formula; symmetry; system; functional; remark; result; measured
Ge3C(11-20) slab; P3m1; 8.9 Å thick film; PBE+D3; -; electron affinity 4.3 eV; -
WSSe; Cm; -; PBE+D3(BJ); -; "lattice constant a 12.68 Å; lattice constant b 3.220 Å; lattice constant c 5.572 Å; density 8.723 g/cm³; mean distance to the nearest neighbour 2.447 Å; β of the conventional cell 99.17 °"; -
barium tantalum oxide (BaTaO3); Pm-3m; -; r²SCAN; -; density of states within about 0.4 eV of the Fermi level 0.233 states/eV per atom; -
PtPdGeSi; P21/m; (010) surface, 5.4 Å film; GGA-PBEsol; -; surface energy 1.5 J/m2; -
Cd4S3Te; R-3m; -; MACE-MPA-0 (machine-learned potential); -; energy of formation -0.4 eV/atom; -
CoNiAl2 intermetallic; I4/mmm; -; PET-OMat-S (machine-learned potential); -; lowest optical phonon at the zone centre (negative if imaginary) 168.8 cm⁻¹; -
Sr2CsAsCl2; P-6m2; -; revTPSS; -; "calculated widest gap near the Fermi level 0.729 eV; calculated gap between filled and empty levels 0.729 eV"; -
iridium selenide (IrSe2); C2/m; -; PET-OMat-S (machine-learned potential); -; energy of formation -0.3 eV/atom; -
WMoSe4; Pmma; sheet, 1 layer; optB88-vdW; doubtful: it includes the strain energy of another functional's geometry; energy of formation -0.5 eV/atom; -
InCl; -; sheet; rSCAN; -; electron affinity 2.5 eV; -
RuIr2 intermetallic; P-3m1; (0001) facet, 13.4 Å thick film; PW91; -; density of states within about 0.2 eV of the Fermi level 1.093 states/eV per atom; -
SnO; Pmn21; sheet, 4 layers; rVV10; -; ionization energy 5.1 eV; SnO (P4/nmm): ionisation energy = 4.65 eV (film, p-type, measured in air, photoelectron spectroscopy in air)